Simulation summary

H2S adsorbed on bare Ir(111), coverage 0.98 per nm², intact by vdW-DF2 (remark: at best metastable, as a reacted form is lower in r2SCAN+rVV10) -> shortest bond from adsorbate S to surface Ir 2.43 Å